Computed values

r2SCAN gives Mg_i in alpha-Si3N4 a shortest Mg–N separation, defect charge 0 of 2.13 angstrom.
HSE06 predicts that Mg_Al in AlN has a shortest Mg–N separation, defect charge 0 of 1.99 angstrom and a displacement of Mg from the lattice site in charge state 0 of 0.10 angstrom.